Compound	System	Method	Remark	Result
initially bare Al(110), after adsorbing 17.8 O per nm²	0.90 nm² cell	r2SCAN+rVV10	a rebuilt layer, which a real surface needn't reach; from a provisional projection	initial-state average ICOHP of the back bonds to Al left unbroken, for surface Al that gains 3 added O neighbours -2.14 eV; mean ICOHP of the intact Al–Al back bonds after modification, for surface Al bonded to 3 added O -1.36 eV
initially bare amorphous Al2O3 surface at an adsorbed HCl coverage of 14.4 nm⁻²	1.11 nm² supercell	r2SCAN+rVV10	a rebuilt layer, which a real surface needn't reach; from a provisional projection; one patch of a glass that a learned potential made	initial-state average ICOHP of the back bonds to Al left unbroken, for surface O that gains 1 added H neighbours -6.37 eV; mean ICOHP per intact O–Al back bond in the modified surface, surface O carrying 1 added H -5.39 eV
NiAl (110) surface, bare before adsorption, with 17.3 × 10¹⁴ N atoms/cm² adsorbed	0.92 nm² supercell	r2SCAN+rVV10	a rebuilt layer, which a real surface needn't reach; from a provisional projection	initial-state average ICOHP of the back bonds to Al left unbroken, for surface Ni that gains 1 added N neighbours -1.30 eV; mean ICOHP per intact Ni–Al back bond in the modified surface, surface Ni carrying 1 added N -1.32 eV